| Crystal | Symmetry | Case | Functional | Remark | Work function [eV] |
|---|---|---|---|---|---|
| FeNb2S6 | C2/m | sheet, 2-layer stack | rVV10 | - | 5.77 |
| MoRh5Ga4 | P4/mmm | (101) facet, 11.3 Å thick film | HSE06 | - | 3.74 |
| Ag4CuZn5 | P4/mmm | (110) facet, 6.3 Å thick film | PBEsol | - | 4.60 |
| NiNb2S4Se2 | - | Sb substituting for S (Sb_S) (next to 3 Nb) in a sheet, on 1 of 12 sublattice sites | HSE06 | doubtful | 5.12 |
| Ti4CSb2 | I4/mmm | (001) facet, 21.0 Å thick film | LDA | - | 3.98 |
| Sc6MnGa5 | Immm | (001) surface, 6.9 Å film | HISS | - | 4.15 |
| ScGeTe | - | (100) film, thickness: approx. 10 Å, indexing: ordered cell, substitution: Se for outermost Te | PBEsol | - | 4.18 |
| RhNi4Cu4 | I4/mmm | (001) facet, 7.0 Å thick film | PBEsol | - | 4.93 |
| CaIrCoSi2 | I-4m2 | (100) facet, 7.9 Å thick film | optB88-vdW | - | 3.98 |
| NiAlNO | P4/nmm | (100) facet, 5.3 Å thick film | PBEsol | - | 4.27 |
| RuNi2Cu2Al5 | - | (110) film, thickness: approx. 8 Å, indexing: ordered cell, substitution: Ti for outermost Al | HSE12s | - | 4.29 |
| RhPt8Al2 | C2/m | (100) facet, 13.3 Å thick film | HLE17 | - | 5.57 |
| Rh2ZnGe | P4/mmm | (110) facet, 6.4 Å thick film | r2SCAN+D3(BJ)-ATM | - | 4.67 |
| HfSe3 | - | neutral Hf vacancy in a sheet, 32-atom cell | r2SCAN+SOC | doubtful | 5.59 |
| Fe2Co2Ge | R-3m | (0001) surface, 4.1 Å film | PBEsol | - | 4.03 |
| GdScGe | I4/mmm | (001) facet, 15.5 Å thick film | r²SCAN | - | 2.74 |